Simulation summary

A neutral O atom on As's site in clean GaAs(110) (1.35 nm² cell) was studied in r²SCAN+rVV10 (remark: this method missed its lab check; includes a rearrangement of the surface; the dopant has lost some of that site's bonds), where its E$_{seg}$(6→2), negative = favourable equals -0.54 eV.